formula  space group  method  result
ZnLi2Br4  #82  HSE  highest Γ-point phonon frequency of the simulation cell 320.4 cm-1
Ir5Ta  #10  PET-OMat-S (machine-learned potential)  highest Γ-point phonon frequency of the simulation cell 197.0 cm-1
YFCl2  C2/c  r²SCAN  highest Γ-point phonon frequency of the simulation cell 470.4 cm-1
BiYLaSe  #8  PET-MAD-S 1.6 (machine-learned potential)  highest Γ-point phonon frequency of the simulation cell 152.9 cm-1
Na4Br3F  #221  PBEsol+D3(BJ)  highest Γ-point phonon frequency of the simulation cell 222.1 cm-1; hole eff. mass (directional harmonic avg.) 1.248 m₀; Voigt–Reuss–Hill shear modulus 15.91 GPa; VRH-averaged elastic modulus E 40.14 GPa; Voigt-Reuss-Hill Poisson ratio ν_VRH 0.261; longitudinal sound speed in the polycrystalline material 3.880 km s⁻¹
NaLi2ScP2  P-3m1  HSEsol  highest Γ-point phonon frequency of the simulation cell 502.8 cm-1
AlYGe  #11  PET-MAD-S 1.6 (machine-learned potential)  highest Γ-point phonon frequency of the simulation cell 299.6 cm-1
Cd3MgSTe3  #6  HSE  highest Γ-point phonon frequency of the simulation cell 304.8 cm-1
wurtzite GaAs  -  PET-OMAD-S (machine-learned potential)  highest Γ-point phonon frequency of the simulation cell 256.6 cm-1
CuAuAl2S4  I-4  MACE-MPA-0+D3(BJ) (machine-learned potential)  highest Γ-point phonon frequency of the simulation cell 433.1 cm-1
ordered Sr1.75Ca0.25As  #12  r²SCAN  highest Γ-point phonon frequency of the simulation cell 209.2 cm-1; alloy formation enthalpy from the I4/mmm parent compounds Sr2As and Ca2As -8.464 meV atom⁻¹
HgNaTe  #12  GGA-PBEsol  highest Γ-point phonon frequency of the simulation cell 194.2 cm-1
ZnCd3Mg2O6  #5  HSE  highest Γ-point phonon frequency of the simulation cell 636.5 cm-1; alloy formation enthalpy from the P-4m2 parent compounds Mg5ZnO6 and Cd5ZnO6 5.047 meV atom⁻¹
zircon-type LuVO4  I41/amd  GGA-PBEsol  highest Γ-point phonon frequency of the simulation cell 905.4 cm-1
RuCr  #221  PET-OMat-S (machine-learned potential)  highest Γ-point phonon frequency of the simulation cell 247.3 cm-1
Ti3MoNi2  P4/mmm  PET-OMat-S (machine-learned potential)  highest Γ-point phonon frequency of the simulation cell 287.4 cm-1